DFT results

CsZnCrSe₃ (P2₁/m, no. 11); r²SCAN+rVV10; distance to the convex hull: 36 meV atom⁻¹; cohesive energy: 3.41 eV per atom; density ρ: 5.07 g/cm3